Simulation summary

r2SCAN meta-GGA predicts that Cs2BaSrSi2Te6 (C2) has a density of 4.08 g/cm³, an energy above competing phases of 8 meV/atom and a cohesive energy of 3.49 eV/atom.

r2SCAN+rVV10 gives orthorhombic AuNa<sub>2</sub>As (Cmcm, No. 63) a density of 6.01 g/cm³, an energy above competing phases of -76 meV/atom and a cohesive energy of 2.84 eV/atom.